Relaxed structures from a DFT study of interstitial F at the P core of the 30° Shockley partial in AlP (F-43m)

They can include metastable forms and reference structures, such as a clean host or a free molecule. Learned potentials proposed many of the starting structures, and made any amorphous part.

The defect in the dipole's cell (Al288FP288, charge -1), relaxed in r2SCAN:
577
Lattice="20.7067 -18.9869 0.9243 19.6401 18.9869 -0.847 0 0 15.4947" pbc="T T T"
P 12.066 9.081 -0.369
Al 14.319 9.863 -0.25
Al 27.746 9.876 -0.298
P 16.602 5.922 -0.206
P 23.324 5.916 -0.173
Al 18.843 6.704 -0.172
Al 25.554 6.703 -0.224
P 18.818 9.075 -0.182
P 25.523 9.072 -0.224
Al 21.057 9.862 -0.175
P 14.346 12.24 -0.224
Al 23.293 13.024 -0.163
Al 23.393 3.546 -0.12
P 21.06 12.233 -0.137
Al 16.595 13.028 -0.147
P 16.659 15.4 -0.058
P 23.318 15.394 -0.084
Al 14.7 0.399 0.009
Al 18.909 16.206 -0.034
P 12.539 -0.446 0.074
Al 25.949 -2.759 0.21
Al 12.561 -2.816 0.26
P 30.561 -3.472 0.358
Al 10.366 -6.07 0.461
Al 30.542 -5.867 0.454
P 10.4 -3.748 0.475
P 8.105 -6.756 0.583
Al 5.895 -2.778 0.708
Al 32.831 -2.722 0.794
P 5.963 -0.401 0.883
Al 3.798 0.424 0.948
P 39.803 -0.405 1.036
Al 37.585 0.395 1.094
P 33.002 -0.366 1.181
P 4.089 2.785 1.167
Al 6.371 3.545 1.238
P 6.421 5.923 1.324
Al 33.313 3.616 1.419
P 33.352 5.979 1.459
Al 8.683 6.689 1.491
Al 10.943 9.898 1.547
P 9.289 -0.582 1.603
P 11.037 2.707 1.606
P 31.086 2.922 1.572
P 13.218 5.917 1.64
Al 28.886 6.765 1.602
P 28.872 9.123 1.622
Al 13.272 3.541 1.715
P 26.676 5.929 1.707
Al 15.465 6.704 1.72
P 15.45 9.078 1.698
Al 24.409 9.863 1.722
P 29.004 -0.418 1.846
P 17.805 2.763 1.814
P 24.514 2.759 1.822
Al 20.038 3.548 1.828
Al 26.735 3.555 1.759
P 19.971 5.919 1.772
Al 22.205 6.705 1.765
P 22.176 9.075 1.758
Al 17.695 9.864 1.753
P 17.711 12.237 1.79
P 24.405 12.232 1.757
Al 19.951 13.029 1.81
Al 24.649 0.389 1.93
P 20.003 15.402 1.895
Al 22.241 16.208 1.877
P 15.756 -0.399 1.986
P 22.426 -0.405 1.958
Al 11.406 0.366 1.966
Al 17.964 0.396 1.956
P 18.09 -16.215 2.131
Al 20.324 -15.417 2.095
P 20.33 -3.558 2.093
Al 15.856 -2.767 2.117
Al 22.564 -2.772 2.098
P 20.392 -13.043 2.168
Al 22.634 -12.255 2.176
Al 15.939 -12.235 2.227
P 15.944 -9.868 2.25
P 22.656 -9.88 2.199
Al 18.175 -9.084 2.203
Al 24.902 -9.096 2.241
P 18.154 -6.715 2.182
P 24.893 -6.722 2.21
Al 20.387 -5.928 2.165
P 13.643 -3.577 2.215
P 27.096 -3.557 2.186
Al 29.336 -2.732 2.225
Al 31.062 0.646 2.171
Al 13.681 -5.941 2.263
Al 27.139 -5.928 2.278
Al 9.245 -2.87 2.337
P 29.409 -9.906 2.373
Al 11.471 -9.099 2.386
P 11.457 -6.738 2.424
P 31.669 -6.696 2.421
Al 6.992 -5.966 2.533
Al 33.929 -5.937 2.627
P 7.013 -3.603 2.591
P 33.982 -3.564 2.714
Al 7.326 0.384 2.707
Al 36.251 -2.781 2.809
P 2.742 -0.404 2.884
Al 0.534 0.404 2.933
P 36.463 -0.413 3.009
Al 34.242 0.365 3.105
P 7.552 2.726 3.153
P 34.39 2.758 3.321
P 9.819 5.867 3.447
Al 32.24 6.75 3.416
Al 9.838 3.467 3.489
Al 30.033 3.682 3.544
P 29.994 6.032 3.533
P 12.068 9.081 3.505
Al 12.064 6.691 3.556
Al 25.558 6.716 3.647
P 25.531 9.087 3.649
Al 14.318 9.868 3.625
Al 27.757 9.896 3.572
P 14.424 2.76 3.685
P 27.855 2.76 3.687
Al 16.662 3.549 3.734
P 16.601 5.92 3.67
P 23.33 5.921 3.7
Al 18.842 6.704 3.703
P 18.82 9.076 3.691
Al 21.059 9.865 3.699
P 14.339 12.247 3.652
P 21.069 12.238 3.735
Al 16.589 13.029 3.729
Al 23.304 13.033 3.709
Al 27.964 0.372 3.818
P 21.167 2.758 3.774
Al 23.391 3.55 3.752
P 16.643 15.402 3.823
P 23.357 15.408 3.784
Al 18.892 16.204 3.843
P 19.091 -0.401 3.899
P 25.741 -0.406 3.897
Al 14.602 0.396 3.899
Al 21.306 0.389 3.884
P 21.431 -16.209 4.025
Al 23.681 -15.415 4.035
Al 19.204 -2.769 4.022
P 12.404 -0.398 3.974
Al 16.972 -15.423 4.081
P 17.04 -13.045 4.149
P 23.753 -13.041 4.115
Al 19.273 -12.252 4.112
P 19.291 -9.878 4.137
Al 21.529 -9.09 4.133
P 21.514 -6.718 4.11
Al 17.034 -5.929 4.121
Al 23.756 -5.934 4.134
P 16.983 -3.563 4.053
P 23.701 -3.564 4.057
Al 25.94 -2.766 4.092
Al 12.513 -2.748 4.135
Al 26.006 -12.259 4.177
P 26.036 -9.879 4.19
Al 14.829 -9.088 4.198
P 14.809 -6.724 4.187
P 28.3 -6.699 4.238
P 30.574 -3.46 4.227
P 12.604 -9.881 4.289
Al 28.288 -9.088 4.289
Al 10.317 -5.883 4.348
Al 30.546 -5.861 4.326
P 10.27 -3.478 4.379
P 8.106 -6.725 4.456
Al 5.959 -2.782 4.57
F 9.537 0.022 4.6
Al 32.866 -2.75 4.656
P 6.203 -0.411 4.679
Al 3.956 0.393 4.785
Al 31.125 0.646 4.764
P 39.745 -0.406 4.919
Al 37.531 0.397 4.984
P 4.116 2.766 5.031
P 33.192 -0.427 5.074
Al 6.388 3.533 5.087
P 6.43 5.915 5.186
Al 33.337 3.622 5.284
P 33.361 5.983 5.335
Al 8.689 6.683 5.357
Al 10.942 9.898 5.419
P 10.988 2.704 5.483
P 31.129 2.902 5.458
P 13.205 5.893 5.514
Al 28.881 6.772 5.484
P 28.869 9.128 5.496
Al 13.238 3.505 5.594
Al 26.725 3.558 5.61
P 19.97 5.915 5.646
P 26.672 5.931 5.577
Al 15.451 6.692 5.592
Al 22.204 6.7 5.637
P 15.446 9.07 5.57
P 22.172 9.069 5.632
Al 17.691 9.859 5.625
Al 24.404 9.854 5.596
P 24.392 12.22 5.635
Al 10.875 0.316 5.716
P 17.806 2.76 5.687
P 24.506 2.759 5.693
Al 20.037 3.545 5.702
P 17.711 12.233 5.66
Al 19.951 13.028 5.679
Al 22.244 16.211 5.736
P 15.755 -0.404 5.83
P 22.405 -0.408 5.843
P 29.183 -0.355 5.751
Al 17.96 0.393 5.818
Al 24.62 0.389 5.815
P 20.006 15.401 5.759
P 18.076 -16.215 6.005
Al 20.313 -15.415 5.969
P 20.388 -13.041 6.042
Al 22.63 -12.248 6.049
Al 20.386 -5.929 6.042
P 20.326 -3.56 5.974
Al 15.85 -2.77 5.976
Al 22.559 -2.774 5.976
Al 15.945 -12.232 6.101
P 15.945 -9.865 6.129
P 22.658 -9.874 6.072
Al 18.176 -9.082 6.079
Al 24.905 -9.09 6.116
P 18.152 -6.713 6.062
P 24.902 -6.713 6.084
Al 13.682 -5.938 6.123
P 13.638 -3.577 6.054
P 27.121 -3.537 6.057
Al 29.366 -2.696 6.098
P 29.411 -9.911 6.246
Al 11.47 -9.104 6.224
P 11.46 -6.746 6.224
Al 27.149 -5.914 6.152
P 31.667 -6.696 6.295
Al 6.979 -5.984 6.415
Al 33.925 -5.936 6.51
P 6.968 -3.631 6.5
Al 9.178 -2.851 6.45
P 33.971 -3.563 6.611
Al 36.239 -2.775 6.694
P 2.763 -0.397 6.692
Al 0.549 0.403 6.764
Al 7.095 0.396 6.757
P 36.425 -0.405 6.921
Al 34.206 0.415 7.04
P 7.495 2.743 7.048
P 9.133 -0.591 7.242
P 34.395 2.787 7.206
Al 9.803 3.461 7.347
P 9.808 5.862 7.33
Al 32.234 6.759 7.287
Al 30.009 3.638 7.394
P 29.999 6 7.397
Al 12.057 6.686 7.424
P 12.065 9.078 7.378
Al 27.744 9.874 7.448
P 16.596 5.914 7.541
Al 25.552 6.701 7.524
P 25.521 9.069 7.523
Al 14.317 9.861 7.496
P 14.345 12.238 7.524
Al 27.987 0.417 7.636
P 14.422 2.743 7.552
P 27.825 2.782 7.551
Al 16.654 3.542 7.603
Al 23.39 3.544 7.629
P 23.323 5.914 7.576
Al 18.837 6.699 7.575
P 18.815 9.071 7.565
Al 21.052 9.858 7.572
P 21.054 12.229 7.61
Al 16.594 13.027 7.6
Al 23.287 13.019 7.583
P 12.404 -0.423 7.681
P 25.768 -0.397 7.744
Al 14.591 0.368 7.733
P 21.162 2.754 7.651
P 16.658 15.4 7.689
P 23.306 15.389 7.663
Al 18.908 16.206 7.714
P 19.058 -0.402 7.783
Al 21.282 0.385 7.768
P 21.434 -16.21 7.89
Al 23.686 -15.416 7.894
P 16.962 -3.556 7.93
P 23.709 -3.56 7.928
Al 19.189 -2.769 7.897
Al 16.98 -15.417 7.962
P 17.043 -13.041 8.025
P 23.755 -13.042 7.98
Al 26.011 -12.27 8.043
Al 19.276 -12.25 7.988
P 19.295 -9.877 8.011
Al 21.532 -9.089 8.007
P 21.519 -6.717 7.984
Al 17.022 -5.924 7.997
Al 23.76 -5.931 8.007
Al 12.537 -2.763 7.992
Al 25.949 -2.759 7.958
P 26.037 -9.888 8.062
Al 14.817 -9.082 8.073
P 14.793 -6.714 8.063
P 28.296 -6.705 8.112
P 30.562 -3.472 8.106
P 12.584 -9.86 8.162
Al 28.287 -9.094 8.161
Al 10.36 -6.066 8.205
Al 30.542 -5.868 8.202
P 10.392 -3.748 8.222
P 8.101 -6.76 8.329
Al 5.882 -2.786 8.449
Al 32.832 -2.722 8.541
P 5.902 -0.407 8.617
Al 3.755 0.429 8.697
P 39.803 -0.406 8.784
Al 37.585 0.395 8.842
P 33.004 -0.366 8.929
P 4.079 2.786 8.916
Al 6.363 3.545 8.975
P 6.419 5.921 9.073
Al 33.314 3.616 9.166
P 33.352 5.979 9.205
Al 8.683 6.68 9.237
P 11.019 2.7 9.338
P 31.087 2.922 9.319
Al 28.885 6.762 9.349
Al 10.942 9.895 9.293
Al 13.256 3.533 9.449
P 13.211 5.91 9.385
P 15.447 9.073 9.445
P 28.87 9.12 9.369
P 9.224 -0.612 9.472
Al 26.734 3.553 9.506
P 19.964 5.912 9.519
P 26.675 5.926 9.454
Al 15.458 6.698 9.464
Al 22.199 6.698 9.512
P 22.17 9.069 9.505
Al 17.692 9.86 9.5
Al 24.403 9.854 9.469
P 17.708 12.234 9.538
P 24.395 12.222 9.504
P 29.006 -0.418 9.594
Al 11.362 0.352 9.64
P 17.792 2.756 9.561
P 24.513 2.757 9.57
Al 20.027 3.541 9.575
Al 19.948 13.027 9.557
P 19.999 15.399 9.644
Al 22.236 16.206 9.625
P 15.685 -0.399 9.726
P 22.426 -0.407 9.706
Al 17.913 0.389 9.702
Al 24.649 0.388 9.677
Al 20.323 -15.417 9.841
P 20.329 -3.561 9.841
Al 22.563 -2.774 9.846
P 18.09 -16.216 9.879
P 20.392 -13.044 9.915
Al 22.634 -12.256 9.922
P 22.657 -9.881 9.947
Al 18.175 -9.084 9.95
P 18.154 -6.715 9.929
Al 20.387 -5.929 9.912
P 13.62 -3.562 9.949
P 27.097 -3.558 9.933
Al 15.836 -2.764 9.863
Al 31.064 0.646 9.919
Al 15.939 -12.236 9.974
P 15.943 -9.868 9.996
Al 24.902 -9.097 9.988
P 24.894 -6.723 9.958
Al 13.671 -5.931 10.007
Al 27.139 -5.929 10.026
Al 29.337 -2.732 9.973
P 29.409 -9.913 10.123
Al 11.471 -9.107 10.129
Al 9.226 -2.914 10.09
P 11.456 -6.749 10.163
P 31.669 -6.699 10.169
Al 6.981 -5.98 10.277
P 6.992 -3.62 10.336
Al 33.928 -5.939 10.375
Al 7.223 0.387 10.428
P 33.982 -3.565 10.462
Al 36.251 -2.782 10.558
P 2.729 -0.406 10.643
Al 0.525 0.404 10.687
P 36.464 -0.414 10.758
Al 34.243 0.365 10.854
P 7.534 2.718 10.904
P 34.39 2.758 11.069
Al 9.826 3.448 11.215
P 9.817 5.85 11.202
Al 32.24 6.748 11.163
Al 30.033 3.681 11.291
P 29.994 6.031 11.28
Al 12.061 6.685 11.301
P 12.065 9.076 11.253
Al 27.753 9.886 11.319
P 14.402 2.749 11.429
P 27.856 2.759 11.434
P 16.593 5.911 11.416
P 23.326 5.917 11.446
Al 25.555 6.711 11.394
P 18.817 9.071 11.438
P 25.527 9.081 11.396
Al 14.316 9.865 11.371
Al 21.056 9.861 11.446
P 14.338 12.244 11.399
P 21.163 2.755 11.52
Al 16.649 3.538 11.48
Al 23.388 3.546 11.498
Al 18.836 6.698 11.45
P 21.066 12.235 11.483
Al 16.588 13.028 11.477
Al 23.302 13.029 11.456
P 23.354 15.406 11.533
P 19.076 -0.404 11.632
P 25.743 -0.406 11.643
Al 14.533 0.384 11.65
Al 21.295 0.387 11.625
Al 27.966 0.372 11.565
P 16.643 15.401 11.571
Al 18.891 16.203 11.592
P 12.279 -0.411 11.739
P 21.427 -16.209 11.774
Al 16.972 -15.424 11.829
Al 23.677 -15.413 11.784
P 16.976 -3.562 11.794
P 23.701 -3.565 11.804
Al 19.199 -2.771 11.766
Al 25.941 -2.766 11.839
P 17.04 -13.046 11.896
P 23.751 -13.04 11.864
Al 19.273 -12.253 11.859
Al 26.004 -12.259 11.924
P 19.291 -9.879 11.884
P 26.036 -9.88 11.938
Al 14.827 -9.087 11.943
Al 21.529 -9.091 11.88
P 14.805 -6.722 11.927
P 21.514 -6.719 11.857
Al 17.031 -5.93 11.866
Al 23.756 -5.935 11.881
Al 12.495 -2.772 11.882
P 12.603 -9.884 12.036
Al 28.288 -9.09 12.037
P 28.3 -6.701 11.986
P 30.574 -3.461 11.975
Al 10.313 -5.925 12.09
Al 30.546 -5.863 12.073
P 10.268 -3.528 12.115
P 8.096 -6.737 12.203
Al 5.956 -2.792 12.318
Al 32.866 -2.75 12.404
P 6.203 -0.416 12.436
Al 3.949 0.395 12.539
Al 31.126 0.646 12.511
P 39.743 -0.407 12.675
Al 37.53 0.397 12.735
P 33.192 -0.428 12.822
P 4.115 2.767 12.781
Al 6.384 3.538 12.84
P 6.428 5.917 12.937
Al 33.336 3.622 13.032
P 33.36 5.984 13.084
Al 8.688 6.68 13.107
P 10.983 2.681 13.244
P 31.128 2.902 13.206
Al 28.88 6.77 13.231
P 28.869 9.126 13.244
Al 10.942 9.897 13.167
Al 13.245 3.515 13.34
P 13.202 5.896 13.264
P 26.671 5.93 13.324
Al 15.454 6.692 13.339
P 15.445 9.069 13.317
Al 24.405 9.854 13.343
P 17.803 2.759 13.431
P 24.505 2.758 13.439
Al 20.037 3.544 13.448
Al 26.725 3.556 13.357
P 19.969 5.914 13.392
Al 22.203 6.7 13.384
P 22.172 9.069 13.379
Al 17.692 9.858 13.373
P 17.712 12.232 13.408
P 24.394 12.221 13.382
Al 19.953 13.028 13.427
P 29.183 -0.355 13.499
P 20.009 15.402 13.508
Al 22.247 16.211 13.486
P 15.745 -0.406 13.557
P 22.404 -0.409 13.582
Al 17.957 0.392 13.551
Al 24.619 0.388 13.558
Al 20.312 -15.415 13.718
P 20.325 -3.561 13.717
Al 15.853 -2.773 13.722
Al 22.558 -2.775 13.721
P 18.075 -16.215 13.754
P 20.387 -13.041 13.79
Al 15.944 -12.232 13.847
Al 22.628 -12.247 13.799
P 22.657 -9.874 13.82
Al 18.176 -9.083 13.825
P 18.152 -6.714 13.806
P 24.902 -6.713 13.832
Al 20.385 -5.93 13.787
P 13.639 -3.582 13.796
P 27.121 -3.537 13.804
Al 29.366 -2.696 13.845
Al 11.238 0.363 13.767
P 15.944 -9.865 13.874
Al 24.904 -9.089 13.864
Al 13.683 -5.948 13.868
Al 27.149 -5.913 13.898
P 29.411 -9.914 13.994
Al 11.472 -9.113 13.974
P 11.462 -6.756 13.974
P 31.666 -6.698 14.043
Al 6.981 -5.986 14.164
Al 9.202 -2.896 14.17
Al 33.925 -5.937 14.258
P 6.977 -3.627 14.25
P 33.971 -3.563 14.359
Al 36.238 -2.775 14.442
P 2.774 -0.398 14.449
Al 0.556 0.403 14.516
Al 7.118 0.409 14.501
P 36.423 -0.405 14.67
P 9.215 -0.587 14.826
Al 34.204 0.415 14.788
P 7.507 2.751 14.798
P 34.394 2.787 14.954
Al 32.234 6.759 15.037
Al 9.812 3.469 15.119
Al 30.009 3.638 15.141
P 9.812 5.865 15.08
P 29.999 6 15.145
Al 12.061 6.691 15.178
P 14.434 2.757 15.301
P 27.825 2.782 15.298
Al 27.986 0.417 15.382
P 21.165 2.756 15.396
Al 16.669 3.553 15.352
P 19.067 -0.401 15.516
P 25.767 -0.397 15.49
Al 21.289 0.386 15.508
P 21.436 -16.21 15.638
Al 23.687 -15.417 15.646
Al 19.194 -2.769 15.642
Al 16.98 -15.416 15.71
P 23.754 -13.043 15.728
Al 19.275 -12.249 15.736
P 21.518 -6.716 15.73
Al 17.025 -5.928 15.742
P 16.967 -3.559 15.673
P 23.708 -3.559 15.674
P 17.043 -13.04 15.772
Al 26.009 -12.267 15.794
P 19.294 -9.876 15.758
P 26.036 -9.886 15.809
Al 14.819 -9.085 15.819
Al 21.532 -9.088 15.755
P 14.795 -6.718 15.808
Al 23.759 -5.93 15.753
P 12.584 -9.86 15.914
Al 28.286 -9.092 15.908
P 28.296 -6.703 15.858
